DFT results

Compound & Symmetry & System & Functional & Remark & Strain component in the direction normal to (0001) [%] \\
\hline
HfZr$_{2}$N$_{3}$ & #164 & biaxially strained by -3% in the (0001) plane & PBEsol & - & 2.532 \\
Sn$_{3}$Si$_{4}$Ge$_{7}$ & #160 & biaxially strained by +1% in the (0001) plane & PBE & - & -0.382 \\
HgAs$_{2}$O$_{6}$ & #162 & biaxially strained by +0.75% in the (0001) plane & PBEsol & - & -0.742 \\
HfTi$_{2}$V$_{2}$N$_{5}$ & #160 & biaxially strained by +0.8% in the (0001) plane & PBE & - & -0.748 \\
YSc$_{2}$N$_{3}$ & #164 & biaxially strained by +0.5% in the (0001) plane & PBEsol & - & -0.239 \\
HfMoS2Te2 & P3m1 & +1.6% biaxial strain in the (0001) plane & rev-vdW-DF2 & - & -1.284 \\
ordered Ta$_{0.5}$Nb$_{0.5}$C & #187 & biaxially strained by +0.8% in the (0001) plane & PBE & - & -0.260 \\
titanium disulphide (TiS$_{2}$) & #164 & biaxially strained by +3% in the (0001) plane & PBE+D3(BJ) & - & -1.135 \\
MoSiC$_{2}$ & #186 & biaxially strained by -1% in the (0001) plane & PBEsol & - & 0.530 \\
NaSb$_{3}$O$_{9}$ & #191 & biaxially strained by +1% in the (0001) plane & PBE & - & -0.128 \\
Sr$_{3}$VMnO$_{8}$ & #160 & biaxially strained by +1% in the (0001) plane & PBEsol & - & -0.649 \\
AlB2As3 & P3m1 & +0.8% biaxial strain in the (0001) plane & rVV10 & - & -0.230 \\
ZrWS$_{4}$ & #187 & biaxially strained by -1% in the (0001) plane & PBE+D3(BJ) & - & 0.291 \\
NiBrI & #160 & biaxially strained by -2% in the (0001) plane & rev-vdW-DF2 & - & 1.374 \\
ordered In$_{0.5}$Ga$_{0.5}$P$_{0.5}$Sb$_{0.5}$ & #156 & biaxially strained by +1.6% in the (0001) plane & PBE & - & -0.727 \\
AlVC2 & P3m1 & +2% biaxial strain in the (0001) plane & PBE & - & -1.984 \\
Cu6TeSe5 & P3m1 & +1% biaxial strain in the (0001) plane & PBE & - & -0.510 \\
Hf3ZrS4Se4 & P3m1 & +1.6% biaxial strain in the (0001) plane & PBE+D3(BJ) & - & -0.667 \\
W2Mo & P-3m1 & -1.5% biaxial strain in the (0001) plane & PBEsol & - & 1.420 \\
paraelectric lithium metaniobate & #167 & biaxially strained by +3% in the (0001) plane & LDA & - & -2.171 \\
NiCu & P-6m2 & -3% biaxial strain in the (0001) plane & PBEsol & doubtful & 1.978 \\
2H-zinc monosulfide & - & biaxially strained by +2.4% in the (0001) plane & PBE & - & -1.339 \\
ordered In$_{0.25}$Ga$_{0.75}$Se$_{0.5}$S$_{0.5}$ & #156 & biaxially strained by +3% in the (0001) plane & PBE+D3(BJ) & - & -1.842 \\
HfRhGe & #189 & biaxially strained by -1% in the (0001) plane & r2SCAN & - & 1.173 \\